W7Mo intermetallic [C2/m]
functional: GFN1-xTB (tight binding)
volume: 17.2 Å³/atom

titanium niobium oxide TiNbO4 [P2_1]
functional: MACE-MPA-0 (machine-learned potential)
remark: without LO-TO splitting
highest zone-center phonon frequency: 546 cm-1

PbCdSeTe [P3m1]
functional: r2SCAN+rVV10
volume: 37.2 Å³/atom

Li3SbS4 [I-43m]
functional: LAK
formation energy: -0.89 eV/atom